Calculated properties

Formula	Symmetry	experiment	Method	Result
wurtzite MgTe	-	a = 4.54, c = 7.39 Å (wurtzite, 298 K), density 3.85 g/cm³ (wurtzite)	PBE	a-axis length 4.608 Å; cell length c 7.501 Å; ρ_calc 3.658 g cm⁻³; mean distance to the closest neighbouring atom 2.817 Å; minimum first-shell distance around Te 2.817 Å; longest center-to-vertex distance in the Te coordination polyhedron 2.823 Å
trigonal Ge₃Si₂C₃	P3m1	-	PBEsol	formation enthalpy 1.05 eV/atom